* a-InGaZnO4 model prepared by cooling at 3 K/ps, O atom (bonded to 1 Ga and 3 Zn; 3.02 Å from the defect) at interstitial H (charge -1; as H on metal; nearest metals Zn at 1.6 Å, Zn at 1.9 Å, In at 2.5 Å, Zn at 2.7 Å and In at 2.8 Å): r2SCAN (remark: not checked against measurements; a learned potential made the glass; usually not the lowest form at this charge; includes a lasting rearrangement of the glass; without the cell's charged background, about 0.2 eV higher per unit of positive charge; with the core hole its sign may differ) O 1s binding energy shift in the initial-state approximation, relative to the O mean in the pristine film 0.40 eV, change in the atom's initial-state O 1s binding energy on introducing the defect 0.11 eV
* indium zinc oxide (amorphous, 1 In per 1 Zn), Zn atom (with a share of the trapped electrons; neighbours O at 1.82, 1.87 and 1.90 Å; nearest metal Zn at 2.89 Å; 3.33 Å from the defect) at an O vacancy (charge 0; the missing O was bonded to 3 In and 1 Zn; nearest metals Zn at 1.8 Å, In at 2.0 Å, In at 2.5 Å, In at 2.7 Å and Zn at 2.8 Å): HSE06 on r²SCAN geometries (remark: such values missed their lab check; a learned potential made the glass) ⁶⁷Zn quadrupole coupling constant (C_Q) 56.1 MHz, asymmetry parameter of the nuclear quadrupole interaction 0.51
* 4H-SiC (P63mc), Ir on C's site, 4H polytype, quasi-cubic (k) C site, charge +1, no free-carrier scattering, 1e20 defects/cm³, averaged over directions: PBEsol (partly with r²SCAN force constants) + T-matrix and Boltzmann transport (remark: the same calculation in r2SCAN missed its lab check on dopants that give free carriers; from a small supercell, whose images affect the defect strongly) lattice thermal conductivity κ_L at room temperature in the mass-only approximation for defect scattering 125 W/(m·K)
* amorphous In-Ga-Zn oxide (In:Ga:Zn = 2:1:3), O atom (bonded to 1 In and 3 Zn at 1.92 to 2.27 Å), defect-free, quenched sample 1: r2SCAN (remark: such values missed their lab check; a learned potential made the glass) ¹⁷O C_Q -1.58 MHz, asymmetry parameter of the nuclear quadrupole interaction 0.70
* 2×1 reconstruction of the Si0.5Ge0.5 (100) surface terminated with one chlorine per dimerized atom, reaction Cl* + SiH4 → H* + SiH3Cl, slab cell with a surface area of 1.22 nm²: r²SCAN+rVV10 (remark: one random arrangement of the alloy) product-state length of the newly formed H–Ge bond 1.53 Å
* alpha-silicon nitride, bromine substituting for nitrogen, 6c Wyckoff site, 3 Si neighbors, mean distance 1.73 Å: HSE06 (remark: a charge may not be stable) full width at half maximum of the emission band at room temperature for hole capture at charge -1 0.69 eV
* dissociation of GeH2Cl into GeHCl and H in the gas phase: B2GP-PLYP-D3(BJ)//ωB97X-D3(BJ) (remark: not checked against measurements) bond dissociation energy D_0 1.87 eV
* neutral Tc atom interacting with a neutral I atom in vacuum, sign convention: + for a positive I end, state: lowest found: scalar-relativistic r²SCAN dipole moment at R = 0.35 Å -3.94 D, dipole moment at R = 0.4 Å -3.32 D, dipole moment at R = 0.45 Å -3.73 D, dipole moment at R = 0.5 Å -4.06 D, dipole moment at R = 0.6 Å 0.45 D, dipole moment at R = 0.7 Å 0.09 D